- Pt5Au (space group Cmmm, No. 65): BLYP mean density of states in a window of roughly ±0.2 eV centred on E_F 1.567 states/eV per atom
- Sr2Ru4Ge2AsP (space group Amm2, No. 38), +2% biaxial strain in (100), no Poisson relaxation: AM05 (remark: doubtful) mean density of states in a window of roughly ±0.2 eV centred on E_F 0.446 states/eV per atom
- ZrTa2C3 (space group Immm, No. 71): r²SCAN mean density of states in a window of roughly ±0.2 eV centred on E_F 0.276 states/eV per atom
- CaZrIr (space group P4/nmm): r²SCAN mean density of states in a window of roughly ±0.2 eV centred on E_F 1.074 states/eV per atom, direction-averaged Drude plasma frequency 3.347 eV, unscreened plasma energy in the basal plane 3.863 eV, ħω_p,c 1.936 eV, direction-averaged ρλ 14.07 10⁻¹⁶ Ω m², ρλ perpendicular to the c-axis 10.59 10⁻¹⁶ Ω m²
- CaCo3B (space group Pm-3m): r²SCAN (remark: doubtful: the cell's symmetry or starting geometry may have kept it from a lower structure) mean density of states in a window of roughly ±0.2 eV centred on E_F 0.470 states/eV per atom
- LaPtP (space group P6_3/mmc, No. 194), lattice fixed to that of LaPtAs: PBEsol mean density of states in a window of roughly ±0.2 eV centred on E_F 0.307 states/eV per atom, direction-averaged Drude plasma frequency 1.868 eV, unscreened plasma energy in the basal plane 2.144 eV, ħω_p,c 1.129 eV, direction-averaged ρλ 57.57 10⁻¹⁶ Ω m², ρλ perpendicular to the c-axis 45.59 10⁻¹⁶ Ω m²
- ZrNbCGe (space group P-3m1, No. 164): HSE06 mean density of states in a window of roughly ±0.2 eV centred on E_F 0.282 states/eV per atom
- Sc3As2S (space group Immm, No. 71), -1% biaxial strain parallel to (100): MS0 (remark: doubtful: the average over energy may be far from the value at the Fermi level itself, and can even change the other way) mean density of states in a window of roughly ±0.2 eV centred on E_F 0.277 states/eV per atom
- TiPtRu2 (space group P4/mmm, No. 123), lattice fixed to that of TiPtNi2: LDA mean density of states in a window of roughly ±0.2 eV centred on E_F 0.871 states/eV per atom, average v_F 4.767 10⁵ m/s
- HfRhPt (space group Imm2, No. 44), lattice fixed to that of TaRhPt: PBEsol mean density of states in a window of roughly ±0.2 eV centred on E_F 0.830 states/eV per atom, average v_F 3.493 10⁵ m/s, direction-averaged Drude plasma frequency 4.969 eV, direction-averaged ρλ 10.30 10⁻¹⁶ Ω m²
- CsRbAuF6 (space group Cm, No. 8), +3% biaxial strain in (010), no Poisson relaxation: PBEsol (remark: doubtful: the average over energy may be far from the value at the Fermi level itself, and can even change the other way) mean density of states in a window of roughly ±0.2 eV centred on E_F 0.598 states/eV per atom
- Ga2InN2Sb (space group Cm): HSE06 (remark: doubtful: it relaxed to a cell whose proportions differ from the given one's by over 8%) mean density of states in a window of roughly ±0.2 eV centred on E_F 0.133 states/eV per atom
- MgAu4Sn (space group F-43m): HISS+SOC mean density of states in a window of roughly ±0.2 eV centred on E_F 0.212 states/eV per atom
- alpha-tin (space group Fd-3m, No. 227), -2.4% biaxial strain parallel to (001): LDA mean density of states in a window of roughly ±0.2 eV centred on E_F 0.062 states/eV per atom, strain energy 8.153 meV atom⁻¹, average in-plane normal stress (+ tensile, − compressive) -1.667 GPa
- ScCoC2 (space group Amm2, No. 38), lattice fixed to that of YCoC2: revTPSS mean density of states in a window of roughly ±0.2 eV centred on E_F 0.449 states/eV per atom, average v_F 2.583 10⁵ m/s
- Hf4AgN2S (space group P-6m2, No. 187): r2SCAN+SOC mean density of states in a window of roughly ±0.2 eV centred on E_F 0.406 states/eV per atom
- Pd2Ag2Al (space group I4/mmm, No. 139), +1.5% [100]/[001] shear strain: WC mean density of states in a window of roughly ±0.2 eV centred on E_F 0.292 states/eV per atom, strain energy 0.825 meV atom⁻¹, shear stress τ 1.192 GPa
- Cu4Si (space group I4/m, No. 87), +1.5% [001] uniaxial strain: PBEsol mean density of states in a window of roughly ±0.2 eV centred on E_F 0.264 states/eV per atom, strain energy 0.941 meV atom⁻¹, axial stress under uniaxial loading (tensile positive) 1.731 GPa
- Pb2AsI (space group R-3m, No. 166): r²SCAN mean density of states in a window of roughly ±0.2 eV centred on E_F 0.033 states/eV per atom
- Mg2Pb3 (space group R-3m), +3.6% shear strain between [0001] and [11-20]: rVV10 (remark: doubtful) mean density of states in a window of roughly ±0.2 eV centred on E_F 0.492 states/eV per atom
- L12 MnNi3, +1% [110] uniaxial strain: optB88-vdW mean density of states in a window of roughly ±0.2 eV centred on E_F 1.087 states/eV per atom, average v_F 2.459 10⁵ m/s, spin polarisation in the vicinity of the Fermi level 4.11 %, highest spin magnetic moment among all atomic sites 3.181 μ_B, strain energy 0.781 meV atom⁻¹, axial stress under uniaxial loading (tensile positive) 2.228 GPa; vs expt.: unstrained MnNi3 (Pm-3m): ordered moment = 3.2 μB (for Mn, ordered alloy)
- zirconium disilicide (space group I4/mmm, No. 139): LDA (VWN) mean density of states in a window of roughly ±0.2 eV centred on E_F 0.786 states/eV per atom, average v_F 4.703 10⁵ m/s
- D022 VPd3 (space group I4/mmm, No. 139), +4.5% [100]/[001] shear strain: GAM mean density of states in a window of roughly ±0.2 eV centred on E_F 1.140 states/eV per atom, average v_F 2.464 10⁵ m/s, spin polarisation in the vicinity of the Fermi level 44.69 %, highest spin magnetic moment among all atomic sites 1.900 μ_B
- Sn2Pb3Si3 (space group Cmm2, No. 35): TM mean density of states in a window of roughly ±0.2 eV centred on E_F 0.168 states/eV per atom
- YOs (space group P6_3/mmc, No. 194): HSE06 mean density of states in a window of roughly ±0.2 eV centred on E_F 0.359 states/eV per atom, average v_F 7.738 10⁵ m/s
- ZnRuGa (space group Pmmm, No. 47), lattice fixed to that of MgRuGa: PBEsol mean density of states in a window of roughly ±0.2 eV centred on E_F 0.536 states/eV per atom, average v_F 5.283 10⁵ m/s, direction-averaged Drude plasma frequency 5.460 eV, direction-averaged ρλ 11.52 10⁻¹⁶ Ω m²
- Zr2NbAu (space group P4/mmm): HSE06 mean density of states in a window of roughly ±0.2 eV centred on E_F 0.826 states/eV per atom
- BaNiGe (space group P4/nmm, No. 129): r²SCAN mean density of states in a window of roughly ±0.2 eV centred on E_F 0.683 states/eV per atom, direction-averaged Drude plasma frequency 3.492 eV, unscreened plasma energy in the basal plane 4.063 eV, direction-averaged ρλ 19.84 10⁻¹⁶ Ω m², ρλ perpendicular to the c-axis 14.86 10⁻¹⁶ Ω m²
- V4ZnC2Sb (space group P-6m2): HISS+SOC mean density of states in a window of roughly ±0.2 eV centred on E_F 0.522 states/eV per atom
- TiMo3C2P2 (space group P3m1): r2SCAN+SOC mean density of states in a window of roughly ±0.2 eV centred on E_F 0.480 states/eV per atom
- Ta4Mo3 (space group P6/mmm, No. 191): SCAN+rVV10 mean density of states in a window of roughly ±0.2 eV centred on E_F 0.880 states/eV per atom
- Pb3P4 (space group P-43m): PBEsol mean density of states in a window of roughly ±0.2 eV centred on E_F 0.166 states/eV per atom, Hill shear modulus 17.10 GPa, Young's modulus E in the Hill approximation 40.37 GPa, C11 39.06 GPa, C12 12.07 GPa, C44 20.03 GPa